DFT results

Q: What does r²SCAN give for InGaSbAs (space group Cm) (at a pressure of 1 GPa)?
A: The longest distance from Ga to its first shell of neighbours is 2.702 Å and the change in volume is -1.752 %.

Q: What does r²SCAN give for GaSc2N3 (space group Cmcm) (-3% biaxial strain in the (100) plane)?
A: The longest distance from Ga to its first shell of neighbours is 2.186 Å and the strain normal to the (100) plane is 3.593 %.

Q: What does r²SCAN give for Au$_2$GaPb$_2$ (space group Cmc2$_1$) (-2.25% axial strain in the [100] direction)?
A: The longest distance from Ga to its first shell of neighbours is 3.430 Å and the mean transverse strain is 1.121 %.

Q: What does r²SCAN give for V2CoGa (space group Immm)?
A: The longest distance from Ga to its first shell of neighbours is 3.002 Å.

Q: What does r²SCAN give for Ga$_4$Al$_3$N$_3$As$_4$ (space group Imm2) (+1% biaxial strain parallel to (010))?
A: The longest distance from Ga to its first shell of neighbours is 2.389 Å and the strain normal to the (010) plane is -0.601 %.

Task: estimate the r²SCAN result for CaGa$_4$O$_7$ (space group C2/c) (+0.5% axial strain in the [010] direction).
Answer: longest distance from Ga to its first shell of neighbours 1.887 Å and mean transverse strain -0.165 %

Q: What does r²SCAN give for GaAlSTeSe (space group P1) (-1.5% biaxial strain parallel to (100))?
A: The longest distance from Ga to its first shell of neighbours is 2.656 Å and the strain normal to the (100) plane is 0.550 %.

Task: estimate the HSE result for CuAgGa$_4$As$_2$Te$_4$ (space group C222) (at a pressure of 4 GPa).
Answer: longest distance from Ga to its first shell of neighbours 2.593 Å and change in volume -6.029 %

Task: estimate the r²SCAN result for Ga$_8$Si$_3$GeO$_4$ (space group C2) (-1.5% biaxial strain parallel to (100)).
Answer: longest distance from Ga to its first shell of neighbours 2.069 Å and strain normal to the (100) plane 1.149 %